DFT results

* CoCu<sub>4</sub>NiAl<sub>6</sub> (P2/m, no. 10): r²SCAN alloy formation enthalpy from the P2/m parent compounds Co<sub>5</sub>NiAl<sub>6</sub> and Cu<sub>5</sub>NiAl<sub>6</sub> -21.93 meV per atom